At the PBEsol level, SiGeO4 (space group C222_1, #20) shows a V/N of 14 Å^3/atom.
At the r2SCAN+D3(BJ) level, MoSSe (space group Cm, #8) shows a V/N of 19 Å^3/atom.
At the MACE-MPA-0 (machine-learned potential) level, Ta2TiC3 (space group Immm, #71) shows a V/N of 11 Å^3/atom.
At the SevenNet-l3i5 (machine-learned potential) level, Li3In (space group Fm-3m, #225) shows a V/N of 18 Å^3/atom.
According to PET-MAD-S 1.6 (machine-learned potential), Pd3PtGe2Si2 (space group Pm, #6) has a V/N of 16 Å^3/atom.
At the PBEsol level, TiTaVSi6 (space group P2, #3) shows a V/N of 14 Å^3/atom.
According to PBEsol, Sn3Si5 (space group P-43m, #215) has a V/N of 25 Å^3/atom.
At the PBE level, FeB-type TiSi (space group Pnma) shows a V/N of 15 Å^3/atom.